{"compound": "reaction Rh(EtCp)(chd)* → Rh(EtCp)* + chd* on Rh(211) precovered with 1.1 (EtCp) per nm²", "system": "1.78 nm² cell, chd: 1,3-cyclohexadiene", "method": "harmonic transition-state theory on optB88-vdW//rev-vdW-DF2", "remark": "the same calculation in rev-vdW-DF2 missed its lab check on clean surfaces' barriers; an adsorbate's ring lies on the surface, and has nearly left its metal; DFT didn't follow the whole path; may be too fast, as any rise to the separated fragments isn't counted", "base-10 logarithm of the forward reaction rate constant in s⁻¹ at 200 °C": 12.0, "base-10 logarithm of the forward reaction rate constant in s⁻¹ at 300 °C": 12.4, "base-10 logarithm of the forward reaction rate constant in s⁻¹ at 400 °C": 12.6}
{"compound": "decomposition of surface-bound N2O to surface-bound N2 and O on Ru(0001) with 2.9 coadsorbed CH2CHCH2 per nm²", "system": "surface cell area 1.02 nm²", "method": "harmonic transition-state theory on RPBE//rev-vdW-DF2", "base-10 logarithm of the forward reaction rate constant in s⁻¹ at 200 °C": 11.7, "base-10 logarithm of the forward reaction rate constant in s⁻¹ at 300 °C": 12.0, "base-10 logarithm of the forward reaction rate constant in s⁻¹ at 400 °C": 12.2, "300 °C reverse rate constant per site at unit coverages, log10(k/s⁻¹)": -14.2, "log10 of the reactive sticking coefficient at 300 °C, neglecting site blocking by the layer": -2.6}
{"compound": "reaction Ir(Cp)* → Ir(cyclo[CCHCHCHCH])* + H* on Ir(100)", "method": "harmonic transition-state theory on rev-vdW-DF2", "remark": "this method missed its lab check on barriers", "base-10 logarithm of the forward reaction rate constant in s⁻¹ at 200 °C": 0.0, "base-10 logarithm of the forward reaction rate constant in s⁻¹ at 300 °C": 2.1, "base-10 logarithm of the forward reaction rate constant in s⁻¹ at 400 °C": 3.6}
{"compound": "decomposition of surface-bound HCOOH to surface-bound COOH and H on Mo(110) with 2.9 coadsorbed (CH3)3CN per nm²", "system": "surface cell area 1.75 nm²", "method": "harmonic transition-state theory on r2SCAN+rVV10//rev-vdW-DF2", "remark": "the same calculation in rev-vdW-DF2 missed its lab check on clean surfaces' barriers", "base-10 logarithm of the forward reaction rate constant in s⁻¹ at 200 °C": 12.0, "base-10 logarithm of the forward reaction rate constant in s⁻¹ at 300 °C": 12.2, "base-10 logarithm of the forward reaction rate constant in s⁻¹ at 400 °C": 12.4, "300 °C reverse rate constant per site at unit coverages, log10(k/s⁻¹)": 3.9}